Formula  Symmetry  Functional  Calculated density [g/cm^3]  Energy relative to competing phases [meV per atom]  E_coh per atom [eV/atom]  DOS at the Fermi level [per eV per atom]
Cu3O4  C2/m  DFT-r2SCAN  5.83  48  3.91  0.24